Formula, Symmetry, System, Theory, Remark, Result, experiment
chalcopyrite copper aluminum ditelluride, -, "(001) biaxial strain, ε = -0.8%", DFT-PBEsol, -, volume 26.7 Å³ per atom, -
CuMo6Rh, Pm-3, -, BLYP, doubtful: it includes the strain energy of another functional's geometry, energy of formation 0.13 eV per atom, -
cobalt(II) sulfide (CoS), F-43m, -, DFT-r2SCAN, -, density of states within about 0.4 eV of the Fermi level 1.054 states/eV per atom; highest zone-centre vibration of the computed cell 405.5 cm⁻¹, -
RuO4, I-42m, at 6 GPa, PET-OMat-S+D3(BJ) (machine-learned potential), -, lowest optical phonon at the zone centre (negative if imaginary) 161.0 cm⁻¹, -
PbV2, I4/mmm, -, DFT (LDA), -, lowest optical phonon at the zone centre (negative if imaginary) 147.3 cm⁻¹, -
Ga4NSb3, Pmm2, -, r²SCAN+SOC, -, density of states within about 0.2 eV of the Fermi level 0.075 states/eV per atom, -
PbSe, I4/mmm, at 2 GPa, HSEsol, -, calculated band gap 0.65 eV, PbSe (phase not stated) at ambient pressure: band gap 0.27 eV (bulk)
TaGeSi, C2/c, -, DFT-PBEsol, -, resistivity at 300 K 28.9 μΩ cm, TaGeSi (P6222): resistivity 60 μΩ cm (298 K)
In2Pt3Sr, P6/mmm, -, DFT-PBEsol, without LO-TO splitting, top optical phonon 217 cm⁻¹, -
F6NiZr, Fm-3m, -, AM05+U, -, net moment 0.25 μB per atom, -
Ga2GeTe4, C2/m, -, DFT (LDA), -, density of states within about 0.2 eV of the Fermi level 0.295 states/eV per atom, -
AlInLi2Se4, I-4, -, DFT-HSE06, -, volume 24.7 Å³ per atom, -